DFT results

LDA run on Ge3Si3N8 in Pm, monoclinic, -0.8% biaxial strain in the (010) plane finished: directionally averaged hole effective mass (harmonic mean) = 1.120 m_0
rev-vdW-DF2 run on GaTe (gallium telluride), ultrathin sheet (remark: doubtful) finished: directionally averaged hole effective mass (harmonic mean) = 2.106 m_0
GGA-PBEsol run on Na3V6N11 in P4bm, -1% uniaxial strain along [100] finished: directionally averaged hole effective mass (harmonic mean) = 1.656 m_0, total energy per atom referenced to zero strain = 0.279 meV/atom, σ_uniaxial (tensile > 0) = -0.730 GPa
PBE+D3(BJ) run on AuCuBr2 (gold copper bromide) in P-4m2, tetragonal (remark: doubtful: the gap is so narrow that the bands may be inverted) finished: directionally averaged hole effective mass (harmonic mean) = 0.311 m_0